Calculations on Sr2ThIr8PbGe6Si2 [P4mm, #99] with r2SCAN meta-GGA yield a bulk modulus of 130 GPa. Calculations on Ti2Ir2PtZn [C2/m] with r2SCAN meta-GGA yield a G-modulus of 102 GPa and a Young's modulus (Y) of 267 GPa. Calculations on Nb3Pd7Te2 [P-4m2, #115] with r2SCAN meta-GGA yield a calculated density of 9.16 g/cm^3, a cohesive energy (E_coh) of 4.78 eV per atom and a D(E_F) of 0.435 per eV per atom. With DFT (PBEsol), we obtain for Sc8Ag4Ga3Sn [Pm-3m, #221] an E_form of -0.51 eV per atom. With r2SCAN meta-GGA, we obtain for Y3O4I [P4/mmm, #123] a G-modulus of 26 GPa and a Young's modulus (Y) of 70 GPa. With r2SCAN meta-GGA, we obtain for germanium antimonide [R-3m, #166] a mean atomic volume of 27.1 Å³/atom. Calculations on ZnBe2Se3 [Cc, #9] with r2SCAN meta-GGA yield a calculated density of 4.69 g/cm^3, an E_hull (compound itself excluded from the hull) of 14 meV per atom and a cohesive energy (E_coh) of 3.67 eV per atom. With r2SCAN meta-GGA, we obtain for PdAu9Ta12N10 [Pm, #6] an E_form of -0.85 eV per atom. With r2SCAN+rVV10, we obtain for the RbW2O4F5(1 0 0) surface [C2/m, #12] (atoms: as cut) an ionization potential (semilocal DFT) of 9.33 eV and an electron affinity χ from a semilocal functional of 6.03 eV. Calculations on orthorhombic samarium aluminate with DD-r2SCANH (remark: 4f levels left out) yield a calculated energy gap of 7.28 eV. With r2SCAN meta-GGA, we obtain for Ba2IrO6 [Fm-3m, #225] a calculated density of 6.84 g/cm^3, an E_hull (compound itself excluded from the hull) of 93 meV per atom, a cohesive energy (E_coh) of 4.88 eV per atom and a D(E_F) of 0.47 per eV per atom. Calculations on KNbTe2 [P63/mmc, #194] with r2SCAN meta-GGA yield a calculated density of 5.67 g/cm^3, an E_hull (compound itself excluded from the hull) of 58 meV per atom and a cohesive energy (E_coh) of 3.74 eV per atom. Experimentally, CuGa0.5Fe0.5O2 (alloy, delafossite, R-3m) has an optical gap of 3.4 eV (film, direct). With HSE06 hybrid DFT, we obtain for Cu2FeGaO4 [P2/m, #10] a calculated energy gap of 2.04 eV. With r2SCAN meta-GGA, we obtain for rhombohedral neodymium aluminate (remark: 4f moments left out) a magnetic moment per atom of 0.00 μ_B/atom. Calculations on sodium metasilicate [Cmc21, #36] with r2SCAN meta-GGA yield a G-modulus of 38 GPa and a Young's modulus (Y) of 95 GPa. With r2SCAN+rVV10, we obtain for Ca2CuH5 [Ama2, #40] a magnetic moment per atom of 0.00 μ_B/atom.